Computed values

Within r2SCAN+rVV10, KCaI2Br (P1) is found to have an E_mix (ref. KCaBr3 and KCaI3, both R-3) of 7.320 meV atom⁻¹.

SrAuSi (P-6m2) was studied in rSCAN, where its volume per atom equals 25 Å³/atom.

NaLi3Cl3Br (Pm-3m) was studied in PBEsol (remark: doubtful), where its hole effective mass m_h* harmonically averaged over directions equals 1.071 m_e.

Within PET-OMat-S (machine-learned potential), CuSbSe (No. 31) (remark: without LO-TO splitting) is found to have a highest-frequency Γ mode without LO–TO splitting of 188 cm⁻¹.